Simulation summary

[B2GP-PLYP-D3(BJ)//ωB97X-D3(BJ)] gas-phase ion-pair formation e⁻ + Ta(NtBu)(NEtMe)3 → Ta(NEtMe)3⁺ + NtBu⁻ + e⁻ (remark: not checked against measurements): thermochemical threshold at 0 K = 10.96 eV
[LAK] CdPd in P4/mmm, #123 (remark: not checked against measurements): Sharvin conductance per unit area through the (001) plane = 0.807 ×10¹⁵ S/m², Sharvin conductance per unit area through the (100) plane = 0.619 ×10¹⁵ S/m², Sharvin conductance per unit area through the (110) plane = 0.530 ×10¹⁵ S/m², Sharvin conductance per unit area through the (101) plane = 0.646 ×10¹⁵ S/m², Sharvin conductance per unit area through the (111) plane = 0.624 ×10¹⁵ S/m², direction-averaged specific Sharvin conductance = 0.643 ×10¹⁵ S/m²
[binary-encounter-Bethe (BEB) theory on Hartree-Fock orbitals with an ωB97M-V threshold] gaseous Hf(MeCp)Me(OMe), name: methoxo(methyl)(methylcyclopentadienyl)hafnium (remark: not checked against measurements; Hartree-Fock's electronic state may differ from DFT's): σ_ion (total, electron impact, 8 eV) = 0.601 Å², σ_ion (total, electron impact, 10 eV) = 1.35 Å², σ_ion (total, electron impact, 12 eV) = 2.70 Å², σ_ion (total, electron impact, 15 eV) = 5.11 Å², σ_ion (total, electron impact, 20 eV) = 10.3 Å², σ_ion (total, electron impact, 30 eV) = 17.9 Å²
[r2SCAN-D4//ωB97X-D3(BJ)] dissociative ionization of gaseous SiFBrI into SiBrI + F⁺ + 2 e⁻ by electron impact (remark: not checked against measurements): thermochemical threshold at 0 K = 22.42 eV
[PBEsol on rescaled r2SCAN geometries] scandium trialuminide (Al3Sc) in Pm-3m, #221, suspended 0.46 nm diameter [111]-oriented nanowire, longitudinal transport at 300 K, one 7-atom Al5Sc2 unit per period (remark: not checked against measurements; partly reconstructed from the ideal cut; its moments gain little, and may vanish with more k-points): ballistic conductance G with a rigid -0.2 eV shift of the Fermi level = 1.01 G₀, ballistic conductance G with a rigid -0.1 eV shift of the Fermi level = 1.02 G₀, ballistic conductance G with a rigid +0.1 eV shift of the Fermi level = 1.94 G₀, ballistic conductance G with a rigid +0.2 eV shift of the Fermi level = 1.74 G₀
[r2SCAN] amorphous indium-gallium oxide (1:1 In:Ga), O atom (bonded to 3 In and 1 Ga at 1.87 to 2.41 Å), quenched structure 1, no defects (remark: such values missed their lab check; a learned potential made the glass): ¹⁷O quadrupole coupling C_Q (eQV_zz/h) = -2.12 MHz, EFG asymmetry parameter η = 0.46
[PBEsol] rutile-structured TiO2 with 2 lanthanum substituted for titanium and 1 missing oxygen atom per 8 formula units, lowest-energy configuration found, (110) film coherently strained to SnO2, space group P1 (remark: not checked against measurements; the rutile cell is probably only metastable; the rutile cell is partly reconstructed; for one orientation of the dopants): deformation energy vs. the unstressed lattice = 105.2 meV per formula unit, avg. in-plane stress (tensile +, compressive −) = -4.1 GPa, εin-plane imposed through the basal lattice constant (tensile strain positive) = -5.77 %, c-parameter misfit strain imposed on the film plane (+ tensile, − compressive) = 6.65 %
[RPBE-D3//r2SCAN+rVV10] SiH3 adsorbed on fluorinated monoclinic HfO2(-111), with 18.3 F per nm², coverage 0.76 per nm², intact (remark: not checked against measurements; the surface is metastable, as it has a lower form; a bond of the surface opens): adsorption energy (negative if bound) = -0.91 eV